{"formula": "SiO2 (nitrided) on SiC (4H polytype, polar planes)", "case": "interstitial H (charge -1; 2.1 Å into the 4H-SiC from the interface at the C face (000-1) of 4H-SiC; nearest its centre are H at 0.0 Å, C at 1.1 Å and C at 1.9 Å) in a stack", "xc": "PBEsol on HSE06 geometries", "remark": "atoms' shifts narrowly missed their lab check; one small model of the interface", "defect-induced C 1s core-level binding-energy shift without final-state effects, for an individual atom 1.1 Å from the defect centre [eV]": -2.80, "defect-induced C 1s core-level binding-energy shift without final-state effects, for an individual atom 1.9 Å from the defect centre [eV]": -1.65, "defect-induced Si 2p core-level binding-energy shift without final-state effects, for an individual atom 2.1 Å from the defect centre [eV]": -0.26, "defect-induced ΔEB(Si 2p) (initial state, one atom 2.2 Å from the defect center, lower of 2 distinct values there) [eV]": -0.57, "defect-induced Si 2p XPS binding energy shift in the initial-state approximation for the one atom of the higher-valued of 2 types located 2.2 Å from the center of the defect [eV]": -0.42, "defect-induced ΔEB(C 1s) (initial state, one atom 2.4 Å from the defect center, lower of 2 distinct values there) [eV]": -0.69}